Calculated properties

MACE-MPA-0 (machine-learned potential) predicts that a neutral Ge-on-Si antisite (next to 4 Ge) in SnSiGe2 in Pm (32-atom cell, from the pure elements) has a formation energy of -0.12 eV.
SCAN+rVV10 gives a neutral Ir vacancy (site 2 of 3) in Mo2Ir5Pt in Amm2 (32-atom cell, from the pure elements) (remark: doubtful: it includes the strain energy of another functional's geometry) a formation energy of 2.31 eV.
DFT (LDA) gives a neutral vacancy on the P sublattice (V_P) in Al₂PAs in #115 (relative to the pure elements, supercell of 32 atoms) (remark: doubtful: it includes the strain energy of another functional's geometry) a formation energy of 4.39 eV.
DFT-PBEsol gives a neutral Cs vacancy (site 1 of 2) in Cs2BaThS4 in P2/m (32-atom cell, from the pure elements) a formation energy of 3.10 eV.
DFT-r2SCAN predicts that a neutral Ba vacancy in BaAgGa6 in P4/mmm (32-atom cell, from the pure elements) has a formation energy of 3.33 eV.
DFT-HSE06 gives a neutral vacancy on the Ru sublattice (V_Ru) in RuCo₂CuAl₄ in #123 (relative to the pure elements, supercell of 32 atoms) (remark: doubtful: it includes the strain energy of another functional's geometry) a formation energy of 3.01 eV.
r2SCAN+SOC predicts that the neutral Au self-interstitial (Auᵢ) in Au₆CuInSn₈ in #164 (relative to the pure elements, supercell of 48 atoms) (remark: doubtful: it includes the strain energy of another functional's geometry) has a formation energy of -0.61 eV.
r2SCAN+SOC predicts that a neutral vacancy on the In sublattice (V_In) (next to 8 Hf and 4 In) in Hf₅In₃ in #65 (32-site supercell, μ_In at the In-rich limit) (remark: doubtful: it includes the strain energy of another functional's geometry) has a formation energy of 2.16 eV.
DFT-PBEsol gives a neutral Mg-on-Ni antisite (Mg_Ni) in MgTiNi in #129 (relative to the pure elements, supercell of 24 atoms) a formation energy of 1.52 eV.
DFT-HSE06 gives a neutral vacancy on the Pb sublattice (V_Pb) (site 3 of 4) in Pb₄SnZnTe₆ in #1 (relative to the pure elements, supercell of 36 atoms) (remark: doubtful: it includes the strain energy of another functional's geometry) a formation energy of 1.72 eV.
DFT-PBEsol gives a neutral interstitial Xe atom (Xeᵢ) in EuNiGe₃ in #107 (relative to the pure elements, supercell of 25 atoms) a formation energy of 8.70 eV.
SCAN predicts that a neutral Ti-on-Ru antisite (Ti_Ru) (next to 8 Ti) in Ti₂Ru₃IrAl₂ in #123 (relative to the pure elements, supercell of 32 atoms) (remark: doubtful: it includes the strain energy of another functional's geometry) has a formation energy of 2.08 eV.
DFT-HSE06 gives a neutral V vacancy (next to 4 Mo, 4 Rh and 6 V) in V3Mo2Rh in P4/mmm (24-atom cell, from the pure elements) (remark: doubtful: it includes the strain energy of another functional's geometry) a formation energy of 2.75 eV.
DFT-PBEsol predicts that a neutral Zr vacancy (site 1 of 3) in Zr5C4N in C2/m (30-atom cell, from the pure elements) (remark: doubtful: it relaxed to a cell whose proportions differ from the given one's by over 8%) has a formation energy of 9.73 eV.
DFT-PBEsol predicts that a neutral Cr-on-Mn antisite (Cr_Mn) (site 1 of 3) in Mn₄CrO₈ in #12 (relative to the pure elements, supercell of 26 atoms) (remark: not the ground state) has a formation energy of -0.50 eV.
DFT-HSE06 gives a neutral vacancy on the Se sublattice (V_Se) (2-fold site) in PbSe₃ in #62 (32-site supercell, μ_Pb at the Pb-rich limit) (remark: doubtful: it includes the strain energy of another functional's geometry) a formation energy of 0.66 eV.
DFT-r2SCAN gives a neutral vacancy on the Zn sublattice (V_Zn) (site 1 of 5) in HgZn₅Se₆ in #1 (relative to the pure elements, supercell of 24 atoms) a formation energy of 3.52 eV.
PBEsol+D3(BJ) gives a neutral vacancy on the Al sublattice (V_Al) (site 3 of 3) in InGa₂Al₃P₆ in #156 (relative to the pure elements, supercell of 48 atoms) (remark: doubtful: it includes the strain energy of another functional's geometry) a formation energy of 4.78 eV.
DFT-HSE06 predicts that a neutral O vacancy (3-fold site) in BaNiSe2O8 in R-3 (36-atom cell, from the pure elements) has a formation energy of 0.91 eV.
DFT-r2SCAN predicts that a neutral interstitial B atom (Bᵢ) in Ta₃W₂Mo₂P₇ in #156 (relative to the pure elements, supercell of 42 atoms) has a formation energy of 1.96 eV.
DFT (LDA) predicts that a neutral vacancy on the Cu sublattice (V_Cu) (7-fold site) in AgCu₈Se₆ in #148 (relative to the pure elements, supercell of 30 atoms) (remark: doubtful: it includes the strain energy of another functional's geometry) has a formation energy of 0.11 eV.
OFR2 gives a neutral La-on-Al antisite (La_Al) in MgLa₂Al in #123 (relative to the pure elements, supercell of 32 atoms) (remark: doubtful: it includes the strain energy of another functional's geometry) a formation energy of 0.94 eV.
DFT-PBEsol gives a neutral Mg-on-Ag antisite (8-fold site) in Mg2Sc3Ag3 in P-1 (32-atom cell, from the pure elements) (remark: doubtful: it relaxed to a cell whose proportions differ from the given one's by over 8%) a formation energy of 0.58 eV.
vdW-DF-cx predicts that a neutral vacancy on the Si sublattice (V_Si) in PtNi₃GeSi₃ in #146 (relative to the pure elements, supercell of 32 atoms) (remark: doubtful: it includes the strain energy of another functional's geometry) has a formation energy of -0.56 eV.
MACE-MPA-0 (machine-learned potential) gives a neutral interstitial Cu atom (Cuᵢ) in Cd₅ZnSeTe₅ in #8 (relative to the pure elements, supercell of 36 atoms) a formation energy of 1.09 eV.
DFT-r2SCAN gives a neutral La vacancy (8-fold site) in La3YGa4 in P4/mmm (32-atom cell, from the pure elements) a formation energy of 2.50 eV.
DFT-PBEsol predicts that a neutral Ge-on-Si antisite in SrZn2GeSi in I4mm (25-atom cell, from the pure elements) has a formation energy of -0.11 eV.
DFT-PBEsol gives a neutral vacancy on the O sublattice (V_O) (site 4 of 5) in Pb₂Ti₄O₉F₂ in #12 (relative to the pure elements, supercell of 34 atoms) a formation energy of 5.37 eV.
PBEsol+D3(BJ) predicts that a neutral Ga-on-Si antisite (Ga_Si) (site 2 of 2) in CuGaSi₂O₆ in #146 (relative to the pure elements, supercell of 40 atoms) (remark: doubtful: it includes the strain energy of another functional's geometry) has a formation energy of 2.27 eV.
DFT-r2SCAN predicts that a neutral Te-on-Cd antisite (Te_Cd) in Cd₂HgSTe₂ in #119 (relative to the pure elements, supercell of 30 atoms) (remark: doubtful: it includes the strain energy of another functional's geometry) has a formation energy of 2.83 eV.
MACE-MPA-0 (machine-learned potential) predicts that a neutral interstitial Li atom (Liᵢ) in GaAl₆As₇ in #119 (relative to the pure elements, supercell of 28 atoms) has a formation energy of -0.22 eV.
DFT-PBEsol gives a neutral vacancy on the P sublattice (V_P) (site 1 of 2) in BaMnP₂O₇ in #2 (relative to the pure elements, supercell of 44 atoms) a formation energy of 6.77 eV.